{"formula": "interstitial C at the Σ27 35.4° asymmetric GB (1 -4 1)/(-11 -4 5) in fcc Ir", "case": "site 47 of 148, sorted from most to least stable with an ML potential, 1.06 solute atoms nm⁻²", "xc": "RPBE", "remark": "not checked against measurements", "segregation energy relative to the most stable bulk Ir site (negative = bound) [eV]": -1.04}